Calculated properties

Task: estimate the PET-OMat-S+D3(BJ) (machine-learned potential) result for In4Te2SeS (P3m1).
Answer: lowest optical phonon frequency at Γ (imaginary shown as negative) 19.32 cm^-1

Task: estimate the MACE-MPA-0 (machine-learned potential) result for tetragonal Ba3CaSb2O (P4/mmm).
Answer: lowest optical phonon frequency at Γ (imaginary shown as negative) -105.2 cm^-1

Q: What does DFT (PBEsol) give for Cu2HgHfS4 (I-42m)?
A: The lowest optical phonon frequency at Γ (imaginary shown as negative) is 39.74 cm^-1.

Task: estimate the r2SCAN meta-GGA result for β-NiZn (Pm-3m) (-2.4% uniaxial deformation along [001]).
Answer: lowest optical phonon frequency at Γ (imaginary shown as negative) 243.8 cm^-1

Task: estimate the DFT-LDA result for B2 NiAl (Pm-3m) (-1% uniaxial strain along [111]).
Answer: lowest optical phonon frequency at Γ (imaginary shown as negative) 317.2 cm^-1

Task: estimate the DFT (PBEsol) result for rhombohedral ZnHfO3 (R3c).
Answer: lowest optical phonon frequency at Γ (imaginary shown as negative) 83.91 cm^-1, direction-averaged optical dielectric constant 4.762, isotropically averaged refractive index n(λ → ∞) 2.182 and optical birefringence (extraordinary minus ordinary) -0.027

Q: What does RPBE give for orthorhombic In3PAs2 (Imm2)?
A: The lowest optical phonon frequency at Γ (imaginary shown as negative) is 55.12 cm^-1.

Q: What does PET-OMat-S (machine-learned potential) give for rhombohedral Zr3Te2S (R32) (under biaxial strain of +0.8% in the (0001) plane)?
A: The lowest optical phonon frequency at Γ (imaginary shown as negative) is 106.4 cm^-1.

Task: estimate the SevenNet-0+D3(BJ) (machine-learned potential) result for wurtzite CdSe (P63mc) (+0.75% biaxial strain in the (0001) plane).
Answer: lowest optical phonon frequency at Γ (imaginary shown as negative) 33.00 cm^-1

Task: estimate the DFT (PBE) result for rhombohedral Hf4S7Se (R3m).
Answer: lowest optical phonon frequency at Γ (imaginary shown as negative) 47.54 cm^-1

Q: What does PET-MAD-S 1.6 (machine-learned potential) give for NbMo2N3 (P63/mmc)?
A: The lowest optical phonon frequency at Γ (imaginary shown as negative) is 89.00 cm^-1.

Q: What does PET-OMat-S (machine-learned potential) give for monoclinic Sb3Ga3P2As4 (Cm)?
A: The lowest optical phonon frequency at Γ (imaginary shown as negative) is 44.88 cm^-1.

Q: What does SevenNet-l3i5 (machine-learned potential) give for orthorhombic TaNbNi6 (Pmm2)?
A: The lowest optical phonon frequency at Γ (imaginary shown as negative) is 105.1 cm^-1.

Task: estimate the MACE-MPA-0 (machine-learned potential) result for cubic Sn5Si3 (P-43m).
Answer: lowest optical phonon frequency at Γ (imaginary shown as negative) 52.40 cm^-1

Task: estimate the SevenNet-l3i5 (machine-learned potential) result for orthorhombic Sc3Zr2N3O4 (Immm).
Answer: lowest optical phonon frequency at Γ (imaginary shown as negative) -313.6 cm^-1

Q: What does SevenNet-l3i5 (machine-learned potential) give for trigonal AgCu2Al (P3m1)?
A: The lowest optical phonon frequency at Γ (imaginary shown as negative) is 29.90 cm^-1.

Task: estimate the rigid-ion Morse (force field) result for rhombohedral MgCoO2 (R-3m).
Answer: lowest optical phonon frequency at Γ (imaginary shown as negative) 186.4 cm^-1

Task: estimate the r2SCAN meta-GGA result for a free-standing 2D crystal of GaSe (+0.75% in-plane biaxial strain).
Answer: lowest optical phonon frequency at Γ (imaginary shown as negative) 58.84 cm^-1

Task: estimate the DFT (PBE) result for cubic HfTa3C4 (Pm-3m) (+3% biaxial strain in (111), no Poisson relaxation).
Answer: lowest optical phonon frequency at Γ (imaginary shown as negative) 123.6 cm^-1

Q: What does MACE-MPA-0 (machine-learned potential) give for cotunnite-type BaI2 (under biaxial strain of +3% in the (001) plane)?
A: The lowest optical phonon frequency at Γ (imaginary shown as negative) is 14.15 cm^-1.

Task: estimate the DFT (PBEsol) result for trigonal InBNP (P3m1) (under biaxial strain of -1.6% in the (0001) plane).
Answer: lowest optical phonon frequency at Γ (imaginary shown as negative) 127.0 cm^-1

Q: What does r²SCAN+D3(BJ) give for orthorhombic AlPS4 (I222)?
A: The lowest optical phonon frequency at Γ (imaginary shown as negative) is 75.03 cm^-1.

Task: estimate the PET-OMat-S (machine-learned potential) result for monoclinic Pd2Ni2PtSi3 (Pm).
Answer: lowest optical phonon frequency at Γ (imaginary shown as negative) 72.49 cm^-1

Q: What does PET-OMAD-S (machine-learned potential) give for Hg4SSeTe2 (R3m)?
A: The lowest optical phonon frequency at Γ (imaginary shown as negative) is 13.39 cm^-1.